Calculated properties

compound; space group; system; theory; remark; result
Cu4Sn intermetallic; #87; -1.6% (001) biaxial strain; PBEsol; without LO-TO splitting; highest phonon wavenumber at q = 0 (without LO–TO splitting) 210 cm^-1
Ca4SSe3; P4/mmm; on the lattice of Sr4SSe3; PBEsol; -; calculated minimum vertical band gap 2.249 eV